DFT-LDA gives PbGeO2 (space group Cm) (remark: doubtful: it includes the strain energy of another functional's geometry) an enthalpy of formation of -1.3 eV/atom.

DFT (PBEsol) predicts that ZnBi2SnO6 (space group R3) (uniaxial [11-20] strain of +1.5%, laterally clamped) has an E(ε) − E(0) of 1.507 meV/atom and a σ (uniaxial, tension positive) of 2.802 GPa.

r2SCAN meta-GGA gives Mn4CrSbO8 (space group C2) a net magnetization of 0.0 μ_B/atom.

DFT (PBEsol) gives ordered CsGeCl1.5Br1.5 (space group P-4m2) a mean atomic volume of 31 Å³/atom.

DFT (PBE) gives NbCo2Ni (space group P4/mmm) (remark: doubtful) a cell length c of 7.085 angstrom.

r2SCAN meta-GGA predicts that orthorhombic tridymite (SiO2) (space group C222_1) (remark: doubtful) has a hole effective mass (harmonic mean over directions) of 2.360 m_e.

PBE0@PBE gives ordered Mg0.5Zn0.5SnO3 (space group R3) (ε_biax = +1.5% in the (0001) plane, all other strains zero) a calculated direct band gap of 4.434 eV.

DFT (PBEsol) predicts that ordered MgS0.5Se0.5 (space group P-4m2) has a calculated band gap Eg of 2.7 eV.

PBEsol0 gives ordered ZnS0.5Se0.5 (space group P3m1) a calculated direct band gap of 2.996 eV.

DFT-LDA predicts that 1T-PtSe2 (space group P-3m1) (+0.5% biaxial strain in the (0001) plane) has a calculated band gap Eg of 0.0 eV. When PtSe2 (1T, P-3m1) is measured, the band gap is 0.62 eV (film, bilayer, scanning tunneling spectroscopy).

DFT (PBE) gives ZrHfGe2 (space group Pmmn) an enthalpy of formation of -0.5 eV/atom.

PET-OMat-S (machine-learned potential) predicts that ordered AlSb0.5As0.5 (space group P-4m2) has an enthalpy of formation of -0.3 eV/atom.